Relaxed structures from a DFT study of C on P's site at the Ga core of the Lomer edge dislocation in GaP (F-43m)

They can include metastable forms and reference structures, such as a clean host or a free molecule. Learned potentials proposed many of the starting structures, and made any amorphous part.

The defect in the dipole's cell (CGa280P279, net moment 1 μB), relaxed in r2SCAN:
560
Lattice="19.1433 -19.3605 -1.9294 19.1434 19.3605 1.9258 0 0 15.4207" pbc="T T T"
Ga 19.172 -17.301 -0.002
P 17.367 -15.869 -0.003
P 21.186 -15.92 -0.003
Ga 19.65 -11.767 -0.003
Ga 23.49 -11.805 -0.004
Ga 15.905 -11.669 -0.002
Ga 12.145 -11.506 -0.001
P 25.488 -10.455 -0.003
P 21.589 -10.387 -0.004
P 10.207 -10.254 -0.001
P 14.075 -10.26 -0.002
P 17.814 -10.331 -0.003
Ga 8.317 -6.393 -0.016
Ga 12.124 -6.408 0.007
Ga 15.829 -6.271 -0.022
Ga 19.575 -6.215 -0.004
Ga 23.439 -6.205 -0.003
Ga 27.373 -6.125 -0.003
Ga 31.323 -6.126 -0.003
P 10.226 -5.139 -0.022
P 6.468 -5.021 -0.003
P 13.916 -4.97 -0.041
P 17.639 -4.833 -0.004
P 21.455 -4.824 -0.003
P 25.347 -4.77 -0.003
P 33.349 -4.771 -0.003
P 29.348 -4.656 -0.003
Ga 9.09 -1.166 -0.006
Ga 5.355 -0.785 0.002
Ga 15.083 -0.783 -0.005
Ga 1.482 -0.712 0
Ga 18.936 -0.714 -0.002
Ga 22.823 -0.67 -0.002
Ga 35.877 -0.669 -0.004
Ga 26.778 -0.576 -0.003
Ga 31.922 -0.575 -0.003
P 18.791 -18.648 1.925
Ga 21.395 -14.551 1.924
Ga 17.583 -14.507 1.925
P 23.405 -13.202 1.924
P 19.541 -13.137 1.925
P 15.836 -12.995 1.926
Ga 10.208 -8.96 1.925
Ga 14.068 -8.965 1.926
Ga 17.806 -8.98 1.919
Ga 21.59 -8.995 1.924
Ga 25.479 -9.023 1.924
Ga 29.349 -9.033 1.925
P 8.282 -7.689 1.916
P 12.142 -7.705 1.928
P 15.929 -7.602 1.91
P 19.681 -7.586 1.923
P 23.524 -7.611 1.924
P 27.414 -7.563 1.925
Ga 10.229 -3.881 1.916
Ga 6.598 -3.702 1.918
Ga 13.825 -3.725 1.924
Ga 17.455 -3.479 1.926
Ga 21.278 -3.451 1.925
Ga 25.218 -3.372 1.925
Ga 33.481 -3.372 1.924
Ga 29.349 -3.224 1.925
P 8.476 -2.42 1.906
P 11.973 -2.417 1.857
P 4.93 -2.125 1.925
P 15.487 -2.132 1.922
P 19.279 -2.064 1.926
P 23.139 -2.033 1.925
P 35.562 -2.033 1.924
P 27.149 -1.928 1.925
P 31.551 -1.928 1.924
Ga 7.868 1.833 1.923
Ga 12.538 1.782 1.901
Ga 3.89 2.014 1.926
Ga 16.523 2.009 1.925
Ga 20.385 2.057 1.925
Ga 24.172 2.117 1.925
Ga 34.528 2.119 1.924
Ga 27.7 2.574 1.925
Ga 31.001 2.574 1.925
P 10.204 2.979 1.924
P 5.993 3.328 1.925
P 14.405 3.303 1.914
P 18.369 3.438 1.926
P 22.19 3.491 1.925
P 25.756 3.769 1.925
P 32.944 3.77 1.925
P 29.35 4.12 1.925
Ga 8.265 7.418 1.927
Ga 12.145 7.415 1.927
Ga 16.063 7.55 1.927
Ga 19.902 7.587 1.926
Ga 23.652 7.691 1.925
Ga 27.413 7.854 1.925
P 10.206 8.883 1.927
P 14.065 8.902 1.927
P 17.964 8.968 1.926
P 21.739 9.024 1.925
P 25.482 9.101 1.925
Ga 19.97 13.139 1.925
Ga 23.694 13.053 1.923
Ga 16.111 13.151 1.926
P 18.094 14.534 1.926
P 21.908 14.522 1.925
P 17.813 -10.326 3.849
Ga 8.304 -6.408 3.85
P 6.469 -5.016 3.847
Ga 9.006 -1.191 3.84
Ga 11.427 -1.199 3.814
Ga 15.091 -0.799 3.848
Ga 10.206 4.448 3.85
Ga 14.253 4.695 3.844
P 16.143 6.146 3.85
Ga 25.501 10.402 3.848
Ga 19.17 -17.301 3.853
P 17.366 -15.868 3.853
P 21.183 -15.918 3.853
Ga 19.649 -11.765 3.851
Ga 23.49 -11.805 3.852
Ga 15.908 -11.67 3.853
Ga 12.145 -11.504 3.853
P 25.489 -10.456 3.852
P 21.589 -10.387 3.852
P 10.206 -10.254 3.852
P 14.078 -10.261 3.852
Ga 12.122 -6.415 3.854
Ga 15.867 -6.308 3.853
Ga 19.587 -6.22 3.853
Ga 23.445 -6.207 3.852
Ga 27.376 -6.125 3.852
Ga 31.323 -6.126 3.852
P 10.215 -5.154 3.85
P 13.954 -5.022 3.858
P 17.654 -4.839 3.852
P 21.464 -4.826 3.853
P 25.352 -4.77 3.852
P 33.349 -4.771 3.852
P 29.35 -4.656 3.852
Ga 5.332 -0.786 3.852
Ga 1.473 -0.713 3.854
Ga 18.943 -0.715 3.853
Ga 22.827 -0.67 3.853
Ga 35.873 -0.669 3.852
Ga 26.78 -0.576 3.853
Ga 31.921 -0.575 3.852
P 7.433 0.514 3.85
P 12.99 0.508 3.851
P 3.523 0.667 3.854
P 16.892 0.664 3.853
P 20.768 0.713 3.854
P 24.654 0.784 3.853
P 34.047 0.785 3.852
P 28.23 1.293 3.853
P 30.471 1.294 3.853
Ga 6.151 4.714 3.852
Ga 18.159 4.805 3.853
Ga 21.974 4.852 3.853
Ga 25.658 5.092 3.852
Ga 33.042 5.093 3.852
Ga 29.35 5.367 3.852
P 8.246 5.969 3.853
P 12.164 5.965 3.852
P 20.013 6.219 3.854
P 23.721 6.365 3.853
P 27.417 6.571 3.852
P 31.283 6.572 3.852
Ga 14.074 10.334 3.854
Ga 17.96 10.358 3.855
Ga 21.739 10.365 3.852
P 16.029 11.746 3.854
P 23.616 11.738 3.851
P 12.14 11.797 3.854
P 19.87 11.768 3.853
Ga 18.279 15.909 3.853
Ga 22.103 15.881 3.852
P 20.281 17.297 3.852
P 18.791 -18.647 5.781
Ga 17.583 -14.506 5.781
Ga 21.393 -14.548 5.78
P 23.406 -13.202 5.781
P 19.539 -13.133 5.781
P 15.836 -12.994 5.782
Ga 10.207 -8.965 5.781
Ga 14.07 -8.97 5.781
Ga 17.818 -8.994 5.783
Ga 21.594 -8.997 5.781
Ga 25.481 -9.024 5.78
Ga 29.349 -9.033 5.779
P 8.276 -7.701 5.778
P 12.143 -7.709 5.779
P 15.943 -7.621 5.784
P 19.686 -7.589 5.781
P 23.527 -7.612 5.78
P 27.415 -7.563 5.78
Ga 10.215 -3.879 5.778
Ga 6.582 -3.712 5.777
Ga 13.835 -3.715 5.784
Ga 17.462 -3.485 5.781
Ga 21.281 -3.452 5.781
Ga 25.219 -3.372 5.78
Ga 33.481 -3.373 5.78
Ga 29.35 -3.224 5.78
P 8.458 -2.426 5.772
P 11.965 -2.422 5.78
P 4.922 -2.126 5.78
P 15.495 -2.13 5.781
P 19.281 -2.065 5.781
P 23.14 -2.033 5.781
P 35.56 -2.033 5.779
P 27.15 -1.928 5.78
P 31.551 -1.928 5.78
Ga 7.861 1.833 5.775
Ga 12.55 1.824 5.776
Ga 3.886 2.015 5.78
Ga 16.526 2.008 5.78
Ga 20.386 2.059 5.781
Ga 24.173 2.118 5.781
Ga 34.528 2.12 5.779
Ga 27.7 2.574 5.78
Ga 31 2.575 5.78
P 10.205 2.983 5.78
P 5.99 3.33 5.781
P 14.419 3.322 5.781
P 18.37 3.438 5.781
P 22.191 3.492 5.782
P 25.756 3.77 5.78
P 32.944 3.771 5.78
P 29.35 4.121 5.78
Ga 8.266 7.416 5.78
Ga 12.145 7.412 5.78
Ga 16.058 7.541 5.782
Ga 19.902 7.587 5.781
Ga 23.653 7.693 5.779
Ga 27.412 7.854 5.78
P 10.206 8.881 5.781
P 14.065 8.9 5.781
P 17.96 8.963 5.781
P 21.739 9.025 5.78
P 25.484 9.105 5.776
Ga 19.97 13.139 5.78
Ga 23.696 13.057 5.777
Ga 16.111 13.151 5.781
P 18.093 14.533 5.78
P 21.906 14.522 5.779
Ga 19.173 -17.301 7.708
P 17.368 -15.868 7.709
P 21.188 -15.919 7.708
Ga 19.65 -11.765 7.712
Ga 23.49 -11.804 7.709
Ga 15.907 -11.669 7.71
Ga 12.146 -11.504 7.71
P 25.489 -10.455 7.708
P 21.589 -10.386 7.709
P 10.206 -10.253 7.711
P 14.077 -10.259 7.711
P 17.813 -10.328 7.716
Ga 8.301 -6.416 7.71
Ga 12.125 -6.424 7.707
Ga 15.864 -6.306 7.715
Ga 19.586 -6.22 7.709
Ga 23.444 -6.207 7.708
Ga 27.376 -6.126 7.708
Ga 31.323 -6.127 7.707
P 10.215 -5.167 7.7
P 6.468 -5.02 7.706
P 13.947 -5.018 7.714
P 17.651 -4.838 7.71
P 21.463 -4.826 7.709
P 25.351 -4.77 7.708
P 33.348 -4.772 7.707
P 29.35 -4.656 7.707
Ga 9.005 -1.176 7.687
Ga 11.422 -1.184 7.725
Ga 5.327 -0.787 7.705
Ga 15.092 -0.798 7.711
Ga 1.472 -0.713 7.709
Ga 18.941 -0.715 7.709
Ga 22.826 -0.67 7.708
Ga 35.873 -0.669 7.707
Ga 26.779 -0.576 7.708
Ga 31.921 -0.575 7.707
P 7.428 0.518 7.707
P 12.991 0.512 7.71
P 3.522 0.668 7.709
P 16.891 0.665 7.71
P 20.766 0.713 7.709
P 24.653 0.784 7.709
P 34.047 0.785 7.707
P 28.23 1.293 7.708
P 30.471 1.293 7.708
Ga 10.206 4.454 7.705
Ga 6.152 4.713 7.709
Ga 14.251 4.694 7.718
Ga 18.158 4.804 7.709
Ga 21.975 4.854 7.709
Ga 25.658 5.092 7.708
Ga 33.042 5.095 7.708
Ga 29.351 5.368 7.708
P 8.246 5.971 7.709
P 12.164 5.967 7.71
P 16.141 6.145 7.714
P 20.012 6.219 7.708
P 23.722 6.369 7.708
P 27.417 6.572 7.708
P 31.283 6.574 7.707
Ga 14.074 10.334 7.708
Ga 17.96 10.358 7.707
Ga 21.739 10.367 7.707
Ga 25.494 10.395 7.706
P 16.029 11.746 7.708
P 23.616 11.74 7.705
P 12.141 11.796 7.709
P 19.869 11.769 7.707
Ga 18.276 15.908 7.708
Ga 22.097 15.879 7.707
P 20.277 17.296 7.708
P 18.798 -18.648 9.636
Ga 21.397 -14.551 9.636
Ga 17.584 -14.507 9.636
P 23.407 -13.203 9.636
P 19.542 -13.138 9.637
P 15.836 -12.995 9.637
Ga 10.208 -8.962 9.639
Ga 14.067 -8.966 9.639
Ga 17.806 -8.981 9.644
Ga 21.59 -8.995 9.637
Ga 25.479 -9.023 9.636
Ga 29.348 -9.032 9.635
P 8.282 -7.691 9.647
P 12.141 -7.704 9.64
P 19.681 -7.586 9.639
P 23.523 -7.61 9.636
P 27.414 -7.562 9.635
Ga 10.227 -3.926 9.645
Ga 6.575 -3.719 9.639
Ga 17.451 -3.481 9.638
Ga 21.275 -3.451 9.636
Ga 25.216 -3.372 9.635
Ga 33.481 -3.373 9.635
Ga 29.349 -3.224 9.635
P 8.482 -2.452 9.602
P 4.928 -2.123 9.636
P 15.479 -2.129 9.642
P 19.273 -2.064 9.637
P 23.136 -2.033 9.636
P 35.562 -2.033 9.634
P 27.148 -1.928 9.636
P 31.551 -1.928 9.635
Ga 7.879 1.838 9.628
Ga 3.892 2.016 9.635
Ga 16.517 2.009 9.637
Ga 20.382 2.058 9.637
Ga 24.171 2.118 9.636
Ga 34.529 2.119 9.634
Ga 27.7 2.574 9.635
Ga 31 2.575 9.635
P 10.203 2.988 9.636
P 5.999 3.327 9.639
P 18.365 3.437 9.637
P 22.188 3.491 9.636
P 25.755 3.769 9.636
P 32.944 3.771 9.635
P 29.35 4.12 9.635
Ga 8.266 7.418 9.637
Ga 12.144 7.415 9.637
Ga 16.063 7.551 9.636
Ga 19.903 7.588 9.635
Ga 23.654 7.694 9.637
Ga 27.413 7.854 9.636
P 10.206 8.883 9.637
P 14.065 8.902 9.636
P 17.964 8.969 9.636
P 21.739 9.024 9.634
P 25.485 9.106 9.638
Ga 19.968 13.138 9.635
Ga 23.692 13.053 9.635
Ga 16.111 13.151 9.636
P 18.093 14.533 9.636
P 21.905 14.521 9.635
P 15.929 -7.603 9.655
Ga 13.829 -3.73 9.657
P 11.944 -2.427 9.687
Ga 12.522 1.79 9.652
P 14.397 3.302 9.652
Ga 19.175 -17.301 11.564
P 17.369 -15.869 11.563
P 21.191 -15.921 11.563
Ga 19.651 -11.767 11.564
Ga 23.49 -11.804 11.563
Ga 15.906 -11.669 11.565
Ga 12.145 -11.506 11.564
P 25.488 -10.455 11.563
P 21.589 -10.387 11.563
P 10.207 -10.255 11.566
P 14.075 -10.261 11.565
P 17.814 -10.331 11.566
Ga 8.316 -6.399 11.581
Ga 12.124 -6.407 11.562
Ga 15.828 -6.272 11.585
Ga 19.574 -6.215 11.566
Ga 23.438 -6.205 11.564
Ga 27.373 -6.125 11.563
Ga 31.322 -6.126 11.563
P 10.223 -5.139 11.603
P 6.464 -5.029 11.56
P 13.916 -4.968 11.621
P 17.637 -4.833 11.568
P 21.454 -4.824 11.565
P 25.347 -4.77 11.563
P 33.348 -4.771 11.563
P 29.348 -4.657 11.563
Ga 8.905 -1.31 11.579
Ga 5.342 -0.794 11.566
Ga 15.081 -0.792 11.576
Ga 1.482 -0.714 11.565
Ga 18.93 -0.715 11.566
Ga 22.82 -0.67 11.564
Ga 35.878 -0.67 11.562
Ga 26.777 -0.576 11.563
Ga 31.922 -0.575 11.562
P 7.479 0.517 11.566
P 12.924 0.462 11.597
P 3.54 0.669 11.565
P 16.88 0.668 11.565
P 20.758 0.711 11.565
P 24.65 0.783 11.564
P 34.05 0.785 11.562
P 28.229 1.292 11.563
P 30.471 1.293 11.562
Ga 10.206 4.455 11.569
Ga 6.155 4.714 11.566
Ga 14.258 4.709 11.565
Ga 18.159 4.806 11.564
Ga 21.974 4.852 11.563
Ga 25.659 5.092 11.563
Ga 33.042 5.093 11.563
Ga 29.35 5.367 11.563
P 8.247 5.973 11.565
P 12.165 5.97 11.565
P 16.147 6.154 11.563
P 20.013 6.22 11.563
P 23.721 6.366 11.562
P 27.417 6.571 11.563
P 31.283 6.572 11.562
Ga 14.074 10.335 11.564
Ga 17.961 10.359 11.564
Ga 21.737 10.363 11.562
Ga 25.5 10.401 11.567
P 16.029 11.747 11.564
P 23.614 11.735 11.561
P 12.14 11.797 11.564
P 19.87 11.769 11.564
Ga 18.278 15.908 11.564
Ga 22.099 15.876 11.563
P 20.282 17.297 11.563
Ga 11.651 -1.489 11.844
P 18.796 -18.649 13.491
Ga 21.396 -14.551 13.49
Ga 17.583 -14.507 13.491
P 23.407 -13.203 13.489
P 19.542 -13.137 13.491
P 15.836 -12.996 13.492
Ga 10.212 -8.962 13.493
Ga 14.062 -8.965 13.492
Ga 17.811 -8.987 13.492
Ga 21.59 -8.995 13.491
Ga 25.479 -9.023 13.491
Ga 29.348 -9.032 13.491
P 8.276 -7.705 13.494
P 12.14 -7.699 13.494
P 15.934 -7.615 13.492
P 19.681 -7.587 13.491
P 23.523 -7.61 13.491
P 27.413 -7.563 13.49
Ga 10.392 -3.781 13.505
Ga 6.591 -3.726 13.482
Ga 13.567 -3.541 13.506
Ga 17.396 -3.478 13.493
Ga 21.254 -3.448 13.491
Ga 25.209 -3.372 13.49
Ga 33.482 -3.372 13.49
Ga 29.347 -3.225 13.49
P 8.499 -2.474 13.535
C 11.896 -2.51 13.516
P 4.946 -2.126 13.494
P 15.409 -2.134 13.497
P 19.237 -2.069 13.492
P 23.123 -2.034 13.491
P 35.565 -2.033 13.49
P 27.143 -1.929 13.49
P 31.551 -1.928 13.49
Ga 7.888 1.838 13.507
Ga 12.567 1.819 13.508
Ga 3.897 2.015 13.495
Ga 16.525 2.012 13.495
Ga 20.385 2.058 13.492
Ga 24.172 2.118 13.491
Ga 34.53 2.119 13.489
Ga 27.7 2.574 13.49
Ga 31.001 2.574 13.49
P 10.215 2.991 13.497
P 6.004 3.324 13.49
P 14.422 3.328 13.491
P 18.37 3.439 13.491
P 22.19 3.491 13.491
P 25.756 3.769 13.49
P 32.945 3.77 13.49
P 29.351 4.12 13.49
Ga 8.266 7.418 13.493
Ga 12.144 7.416 13.493
Ga 16.062 7.55 13.492
Ga 19.902 7.587 13.491
Ga 23.651 7.691 13.49
Ga 27.413 7.854 13.491
P 10.206 8.884 13.492
P 14.065 8.903 13.492
P 17.963 8.968 13.492
P 21.738 9.023 13.49
P 25.482 9.101 13.49
Ga 23.687 13.047 13.488
Ga 19.969 13.138 13.492
Ga 16.111 13.151 13.492
P 18.094 14.534 13.492
P 21.907 14.521 13.492
Ga 11.513 -1.383 15.156
P 7.466 0.503 15.42
P 12.962 0.451 15.392
P 3.538 0.664 15.419
P 16.893 0.666 15.421
P 20.764 0.711 15.418
P 24.652 0.783 15.418
P 34.049 0.785 15.417
P 28.23 1.292 15.418
P 30.471 1.293 15.418
Ga 10.206 4.454 15.424
Ga 6.154 4.713 15.419
Ga 14.259 4.707 15.421
Ga 18.16 4.805 15.42
Ga 21.974 4.852 15.419
Ga 25.659 5.092 15.418
Ga 33.042 5.093 15.418
Ga 29.351 5.367 15.418
P 8.246 5.972 15.421
P 12.166 5.97 15.421
P 16.148 6.153 15.42
P 20.014 6.219 15.419
P 23.722 6.366 15.418
P 27.417 6.571 15.418
P 31.283 6.572 15.418
Ga 14.074 10.335 15.42
Ga 17.96 10.359 15.419
Ga 21.737 10.363 15.418
Ga 25.493 10.394 15.418
P 16.029 11.747 15.42
P 23.614 11.736 15.418
P 12.14 11.797 15.42
P 19.869 11.769 15.419
Ga 18.282 15.909 15.419
Ga 22.11 15.879 15.419
P 20.289 17.297 15.419
